Computed values

We ran rVV10 on a sheet of Zr2TiPdTe8 in Pm (1 layer) and found that its mean density of states in a window of roughly ±0.2 eV centred on E$_{F}$ is 0.403 states/eV per atom.
When the (10-10) surface of CoCuSn2 in P-3m1 (3.4 Å film) is calculated with PET-OMat-S (machine-learned potential), the surface energy γ is 0.96 J/m2.
When Pt$_{Cu}$ (next to 7 Cu, 2 Ni and 3 Zn) in Cu7 Ni1 Zn4 in P$\bar{1}$ (1/14 substitution) is calculated with PBEsol, the ΔE$_{sub}$ is -0.58 eV.
When the (100) face of Ac2 Mg1 O4 in I4/mmm (t$_{film}$ = 5.9 Å) is calculated with HSE06, the theoretical energy band gap is 2.41 eV.